Relaxed structures from a DFT study of an uncharged 180° domain wall in an NbOI2-type monolayer of NbOFCl (Cl and F on alternate bridges, with the metals paired across Cl)

They can include metastable forms, forms that only their symmetry keeps from distorting, and reference structures, such as a clean host or a free molecule. Many lattices were held, and may come from another functional.

A free-standing sheet (4 Cl, 4 F, 4 Nb and 4 O atoms), relaxed in r2SCAN+rVV10:
16
Lattice="3.8546 0 0 0 12.4548 0 0 0 18" pbc="T T F"
Cl 0.049 0 7.05
Cl 0.049 6.227 7.05
F 0.003 3.114 7.721
F 0.095 9.341 7.721
Nb 0.152 1.454 9
O 1.972 1.529 9
O 1.972 4.698 9
Nb 0.152 4.774 9
Nb 3.8 7.681 9
O 1.98 7.757 9
O 1.98 10.926 9
Nb 3.8 11.001 9
F 0.003 3.114 10.279
F 0.095 9.341 10.279
Cl 0.049 0 10.95
Cl 0.049 6.227 10.95

A free-standing sheet (8 Cl, 8 F, 8 Nb and 8 O atoms), relaxed in r2SCAN+rVV10:
32
Lattice="3.8546 0 0 0 24.9096 0 0 0 18" pbc="T T F"
Cl 0.049 0 7.05
Cl 0.049 12.455 7.05
Cl 0.037 6.227 7.052
Cl 0.061 18.682 7.052
F 0.004 3.112 7.719
F 0.004 9.343 7.719
F 0.095 15.567 7.719
F 0.095 21.798 7.719
Nb 0.152 1.453 9
O 1.972 1.529 9
O 1.965 4.684 9
Nb 0.143 4.772 9
Nb 0.143 7.683 9
O 1.965 7.77 9
O 1.972 10.926 9
Nb 0.152 11.002 9
Nb 3.801 13.908 9
O 1.98 13.984 9
O 1.987 17.139 9
Nb 3.81 17.227 9
Nb 3.81 20.138 9
O 1.987 20.225 9
O 1.98 23.381 9
Nb 3.801 23.456 9
F 0.004 3.112 10.281
F 0.004 9.343 10.281
F 0.095 15.567 10.281
F 0.095 21.798 10.281
Cl 0.037 6.227 10.948
Cl 0.061 18.682 10.948
Cl 0.049 0 10.95
Cl 0.049 12.455 10.95

A free-standing sheet (8 Cl, 8 F, 8 Nb and 8 O atoms), relaxed in r2SCAN+rVV10:
32
Lattice="3.8546 0 0 0 24.9096 0 0 0 18" pbc="T T F"
Cl 3.837 0.002 7.052
Cl 0.116 6.225 7.052
Cl 0.116 12.457 7.052
Cl 3.837 18.68 7.052
F 0.049 3.114 7.719
F 0.085 9.341 7.717
F 0.049 15.569 7.719
F 0.013 21.796 7.717
O 1.908 1.542 9
Nb 3.723 1.458 9
O 2.044 4.685 9
Nb 0.23 4.77 9
Nb 0.223 7.682 9
O 2.045 7.769 9
O 2.045 10.914 9
Nb 0.223 11.001 9
Nb 0.23 13.912 9
O 2.044 13.997 9
O 1.908 17.14 9
Nb 3.723 17.225 9
Nb 3.73 20.136 9
O 1.907 20.223 9
O 1.907 23.368 9
Nb 3.73 23.455 9
F 0.049 3.114 10.281
F 0.085 9.341 10.283
F 0.049 15.569 10.281
F 0.013 21.796 10.283
Cl 3.837 0.002 10.948
Cl 0.116 6.225 10.948
Cl 0.116 12.457 10.948
Cl 3.837 18.68 10.948

A free-standing sheet (4 Cl, 4 F, 4 Nb and 4 O atoms), relaxed in PBEsol:
16
Lattice="3.8581 0 0 0 12.4507 0 0 0 18" pbc="T T F"
Cl 0.049 0 7.074
Cl 0.049 6.225 7.074
F 0.001 3.113 7.724
F 0.097 9.338 7.724
Nb 0.155 1.456 9
O 1.978 1.517 9
O 1.978 4.709 9
Nb 0.155 4.769 9
O 1.979 7.742 9
Nb 3.801 7.682 9
O 1.979 10.934 9
Nb 3.801 10.994 9
F 0.001 3.113 10.276
F 0.097 9.338 10.276
Cl 0.049 0 10.926
Cl 0.049 6.225 10.926

A free-standing sheet (8 Cl, 8 F, 8 Nb and 8 O atoms), relaxed in PBEsol:
32
Lattice="3.8581 0 0 0 24.9014 0 0 0 18" pbc="T T F"
Cl 0.049 0 7.073
Cl 0.04 6.225 7.076
Cl 0.049 12.451 7.073
Cl 0.058 18.676 7.076
F 0.002 3.111 7.722
F 0.002 9.34 7.722
F 0.096 15.561 7.722
F 0.096 21.791 7.722
Nb 0.155 1.456 9
O 1.977 1.516 9
O 1.97 4.693 9
Nb 0.145 4.767 9
Nb 0.145 7.684 9
O 1.97 7.758 9
O 1.977 10.935 9
Nb 0.155 10.995 9
Nb 3.801 13.907 9
O 1.979 13.966 9
O 1.986 17.144 9
Nb 3.811 17.218 9
Nb 3.811 20.134 9
O 1.986 20.208 9
O 1.979 23.386 9
Nb 3.801 23.445 9
F 0.002 3.111 10.278
F 0.002 9.34 10.278
F 0.096 15.561 10.278
F 0.096 21.791 10.278
Cl 0.049 0 10.927
Cl 0.04 6.225 10.924
Cl 0.049 12.451 10.927
Cl 0.058 18.676 10.924

A free-standing sheet (8 Cl, 8 F, 8 Nb and 8 O atoms), relaxed in PBEsol:
32
Lattice="3.8581 0 0 0 24.9014 0 0 0 18" pbc="T T F"
Cl 0.032 0 7.075
Cl 0.032 6.225 7.075
Cl 0.032 12.451 7.075
Cl 0.032 18.676 7.075
F 3.853 3.113 7.719
F 3.853 9.338 7.719
F 3.853 15.563 7.719
F 3.853 21.789 7.719
Nb 0.136 1.458 9
O 1.962 1.531 9
O 1.962 4.695 9
Nb 0.136 4.767 9
Nb 0.136 7.683 9
O 1.962 7.756 9
O 1.962 10.92 9
Nb 0.136 10.993 9
Nb 0.136 13.909 9
O 1.962 13.981 9
O 1.962 17.145 9
Nb 0.136 17.218 9
Nb 0.136 20.134 9
O 1.962 20.207 9
Nb 0.136 23.443 9
O 1.962 23.371 9
F 3.853 3.113 10.281
F 3.853 9.338 10.281
F 3.853 15.563 10.281
F 3.853 21.789 10.281
Cl 0.032 0 10.925
Cl 0.032 6.225 10.925
Cl 0.032 12.451 10.925
Cl 0.032 18.676 10.925

A free-standing sheet (8 Cl, 8 F, 8 Nb and 8 O atoms), relaxed in PBEsol:
32
Lattice="3.8581 0 0 0 24.9014 0 0 0 18" pbc="T T F"
Cl 3.84 0.001 7.076
Cl 0.116 6.224 7.076
Cl 0.116 12.452 7.076
Cl 3.84 18.675 7.076
F 0.049 3.113 7.722
F 0.08 9.338 7.72
F 0.049 15.563 7.722
F 0.019 21.789 7.72
O 1.911 1.531 9
Nb 3.73 1.459 9
O 2.046 4.695 9
Nb 0.227 4.766 9
Nb 0.221 7.683 9
O 2.047 7.756 9
O 2.047 10.92 9
Nb 0.221 10.993 9
Nb 0.227 13.91 9
O 2.046 13.981 9
O 1.911 17.145 9
Nb 3.73 17.217 9
Nb 3.735 20.133 9
O 1.909 20.207 9
O 1.909 23.371 9
Nb 3.735 23.444 9
F 0.049 3.113 10.278
F 0.08 9.338 10.28
F 0.049 15.563 10.278
F 0.019 21.789 10.28
Cl 3.84 0.001 10.924
Cl 0.116 6.224 10.924
Cl 0.116 12.452 10.924
Cl 3.84 18.675 10.924

A free-standing sheet (2 Cl, 2 F, 2 Nb and 2 O atoms), relaxed in LDA with the lattice free:
8
Lattice="3.8086 0 0 0 6.1845 0 0 0 18" pbc="T T F"
Cl 0.043 0 7.089
F 0.034 3.092 7.725
Nb 0.071 1.451 9
O 1.95 1.554 9
O 1.95 4.631 9
Nb 0.071 4.734 9
F 0.034 3.092 10.275
Cl 0.043 0 10.911
